First-principles data

Compound; Symmetry; Method; Result
EuLu2O4; Pnma; HSE06, on the structure from r2SCAN; electronic dielectric constant 4.16
NiTe2V; P-3m1; r2SCAN; "density 7.14 g/cm3; E_hull (compound itself excluded from the hull) 117 meV atom⁻¹; cohesive energy E_c 3.77 eV/atom; DOS at E_F 0.26 per eV per atom"
Cr4FeMgO8; F-43m; r2SCAN+U, with HSE06's ε∞; max. Gamma-point phonon frequency (incl. LO/TO splitting) 726 cm⁻¹
alpha-NaFeO2-type HfN2Sr; R-3m; r2SCAN; "elastic shear modulus 123 GPa; tensile modulus 297 GPa"